First-principles data

Mg2NiSi [P6_3/mmc]; HSE06; calculated Eg: 0.0 eV
Sb2Ga2O4SeS [I4mm]; HSE06; calculated Eg: 1.6 eV
La2SnO5(010) surface [Pbam], 9.7 Å film; HISS; ionization potential (IP): 5.7 eV
CuIn3(010) surface [P2_1/m], 11.8 Å film; HSE06; workfunction: 4.0 eV
Ni18Al4GaSi [I4/mmm]; r2SCAN; ρ_calc: 8.024 g cm⁻³; average nearest-neighbor distance: 2.472 Å; length of lattice vector a: 4.975 Å; cell parameter along the c axis: 21.11 Å; average bond length from Si to its 12 closest atoms: 2.465 Å; average bond length from Ga to its 12 closest atoms: 2.485 Å
Ag5F3Br2(100) surface [C2/m], 15.4 Å film; HSEsol+SOC; ionization potential (IP): 6.3 eV
CaSn2Bi2 [R-3m]; HSE06 (remark: doubtful: it includes the strain energy of another functional's geometry); E_f: -0.3 eV/atom
Al2YBiO6 [Cm]; r2SCAN; cell volume per atom: 12 Å3/atom
MoN [P3m1], Cr-on-Mo substitution, 1 in 18; HSE06 (remark: doubtful: it includes the strain energy of another functional's geometry); substitution energy: -0.6 eV
MoCo3Si5 [P3m1], (11-20) surface, 5.7 Å film; HISS (remark: doubtful: it includes the strain energy of another functional's geometry); specific surface energy: 2.4 J/m²
Ta5Mo4Ni [P4/mmm]; v2-sregTM; density of states N(E) averaged over approximately EF ± 0.2 eV: 0.783 states/eV per atom
Cu2Sb2S5, Sn-on-Sb substitution in a sheet, 1 in 8; r2SCAN+D3(BJ)-ATM (remark: doubtful: the cells may differ in a second way, such as a distortion that only some of them made, so their differences needn't come from the stated change); density of states N(E) averaged over approximately EF ± 0.4 eV: 0.490 states/eV per atom
MnCu2Ga(110) surface [Fm-3m], 6.2 Å film; HSE06; density of states N(E) averaged over approximately EF ± 0.2 eV: 0.327 states/eV per atom; largest single-site spin moment (m_max): 4.363 Bohr magnetons
Fe2Pd6Ag(001) surface [C2/m], 7.6 Å film; HSE06; workfunction: 4.2 eV
Ca2Ag [Pnma], neutral Ca self-interstitial, 24-atom cell, Ca-rich; r2SCAN; energy of formation: 1.6 eV
VOs [Pm-3m], neutral Os-site vacancy, 32-atom cell, Os-rich; MACE-MPA-0 (machine-learned potential); energy of formation: 0.9 eV
monoclinic ScOF(010) surface [P2_1/c], 5.1 Å film; LDA; calculated Eg: 2.7 eV
Mo2Se3Te [Pm], sheet, 1 layer; rMS-RPBEl (remark: doubtful); ionization potential (IP): 5.0 eV
InGa2P3 [P2], neutral P on the In site, 24-atom cell, from the pure elements; HSE06 (remark: doubtful: it includes the strain energy of another functional's geometry); energy of formation: 2.8 eV
IrPdCuGa(110) surface [F-43m], 6.3 Å film; optB88-vdW; density of states N(E) averaged over approximately EF ± 0.2 eV: 0.806 states/eV per atom
MnTe2 [P-3m1], sheet, 3 layers; HSE06; workfunction: 5.1 eV
Hf4Co7Ge6 [Im-3m], Zr-on-Hf substitution, 1 in 8; vdW-DF-cx; density of states N(E) averaged over approximately EF ± 0.4 eV: 0.529 states/eV per atom
Mg14YSc [P4/mmm], neutral H interstitial, 64-atom cell; r2SCAN; density of states N(E) averaged over approximately EF ± 0.4 eV: 0.474 states/eV per atom
CaY3 [P-6m2]; PBEsol; cell volume per atom: 33 Å3/atom
Sc3Rh2PdGa3(10-10) surface [P-62m], 18.6 Å film; r2SCAN; average nearest-neighbor distance: 2.634 Å; film thickness measured between the outermost atomic centers: 16.99 Å; shortest interatomic contact: 2.574 Å
Hf3Rh2NiGa3 [P-62m]; SOGGA (remark: doubtful: it includes the strain energy of another functional's geometry); E_f: -0.8 eV/atom
GeSi5 [C2]; vdW-DF-cx; calculated largest gap near EF: 0.417 eV; calculated energy gap between occupied and unoccupied states: 0.417 eV
ZrNi5Al4(110) surface [P4/mmm], 4.1 Å film; r2SCAN+rVV10; workfunction: 4.5 eV
ScBiTe3 [R3m], sheet, 1 layer; HSE06+D3; calculated lowest direct band-gap energy E_dir: 1.870 eV
Ge7C [Imm2], neutral Ge vacancy (site 5 of 7), 32-atom cell, C-rich; r2SCAN+rVV10; energy of formation: 2.7 eV
Zr3NbBi, (001) film, about 11 Å thick (on the ordered crystal's own axes), with Sn for the outermost Bi; HSE06; workfunction: 4.4 eV
V7Cr(100) surface [I4/mmm], 4.2 Å film; PBEsol; specific surface energy: 2.8 J/m²